According to HSEsol+SOC, Pt<sub>3</sub>In [P6<sub>3</sub>/mmc, hexagonal] has a DOS near E<sub>F</sub> (about ±0.2 eV) of 0.613 states/eV per atom.
According to r²SCAN+rVV10, NaAg3ZrTe4 [P-43m] has an electron band mass of 1.13 mₑ.
At the PBEsol level, Ga<sub>3</sub>NSb<sub>2</sub> [Pmm2, orthorhombic] shows a DOS near E<sub>F</sub> (about ±0.4 eV) of 0.234 states/eV per atom.
At the vdW-DF3-opt1 level, MgZn<sub>2</sub>SbS<sub>4</sub> [I-42m, tetragonal] shows a formation energy of -0.64 eV atom⁻¹.
At the PET-OMat-S (machine-learned potential) level, HfZr<sub>2</sub>Cu [P4/mmm, tetragonal] ((001)-plane biaxial strain: -0.8%) shows a lowest zone-centre optic mode frequency (negative when imaginary) of 95.81 cm^-1.
At the PET-OMAD-S (machine-learned potential) level, Li<sub>4</sub>BaAs<sub>2</sub> [R-3m, rhombohedral] (remark: without LO-TO splitting) shows a highest phonon wavenumber at q = 0 (without LO–TO splitting) of 400 cm^-1.
At the HSE06 level, Cd3Zn3SeTe5 [P3m1] (at 1.5 GPa) shows a calculated band gap E<sub>g</sub> of 1.20 eV.
At the r²SCAN0 level, LiCdSb [P6<sub>3</sub>mc, hexagonal] shows a calculated band gap E<sub>g</sub> of 1.57 eV.